{"formula": "alpha-TiPt", "xc": "WC", "remark": "doubtful: it includes the strain energy of another functional's geometry", "energy relative to the CsCl type structure [meV/atom]": -159.9}